DFT results

## hexagonal VB2(10-12)/cubic Ti3AlC(100) interface
r2SCAN+rVV10 results
work of separation per unit area: 4.67 J/m²
shortest interatomic distance across the interface: 1.62 Å
Φ(VB2) − Φ(Ti3AlC): -0.590 eV

## Pm-3m CsAu(110) on I-42d CuGaS2(110)
r2SCAN+rVV10 results
work of separation per unit area: 0.907 J/m²
shortest interatomic distance across the interface: 2.44 Å
interface dipole potential: -2.95 eV

## Im-3m Na(100) on P-6m2 NbN(10-12)
r2SCAN+rVV10 results
work of separation per unit area: 1.72 J/m²
shortest interatomic distance across the interface: 2.29 Å
Φ(Na) − Φ(NbN): -1.43 eV

## trigonal B2O3(01-11)/cubic InP(110) interface
r2SCAN+rVV10 results
work of separation per unit area: 0.240 J/m²
shortest interatomic distance across the interface: 2.17 Å
interface dipole potential: 0.188 eV

## F-43m AlAs(110) on Pm-3m Ca3BiN(110)
r2SCAN+rVV10 results
work of separation per unit area: 0.636 J/m²
shortest interatomic distance across the interface: 2.90 Å
interface dipole potential: 1.96 eV

## tetragonal La2O2Te(101)/trigonal MgCl2(0001) interface
r2SCAN+rVV10 results
work of separation per unit area: 0.256 J/m²
shortest interatomic distance across the interface: 3.27 Å
interface dipole potential: 0.0606 eV

## hexagonal MgTe(11-20)/monoclinic LiTa3O8(110) interface
r2SCAN+rVV10 results
work of separation per unit area: 0.400 J/m²
shortest interatomic distance across the interface: 1.97 Å
interface dipole potential: 1.49 eV

## cubic Ir(100)/hexagonal RhTe(10-10) interface
r2SCAN+rVV10 results
work of separation per unit area: 2.88 J/m²
shortest interatomic distance across the interface: 2.46 Å
Φ(Ir) − Φ(RhTe): 0.907 eV

## hexagonal V2AlC(10-10)/cubic MgAg(110) interface
r2SCAN+rVV10 results
work of separation per unit area: 1.70 J/m²
shortest interatomic distance across the interface: 2.31 Å
Φ(V2AlC) − Φ(MgAg): 0.211 eV

## cubic VIr3(100)/cubic SrTiO3(110) interface, lattice match 3
r2SCAN+rVV10 results
remark: this method failed a lab check: work of separation
work of separation per unit area: 2.08 J/m²

## P-421c Pd4Se(001) on Pm-3m LaAlO3(100), fit 2
r2SCAN+rVV10 results
remark: this method failed a lab check: work of separation
work of separation per unit area: 1.98 J/m²

## CoAl(110) on N-ended Ta2N(11−21) (ε-Fe2N structure)
r2SCAN+rVV10 results
interface separation energy: 3.16 J/m²
interfacial work of adhesion (bounded above by 2γ of the metal): 3.16 J/m²
Young–Dupré contact angle: 79.5 degrees
vertical distance across the interface: 1.37 Å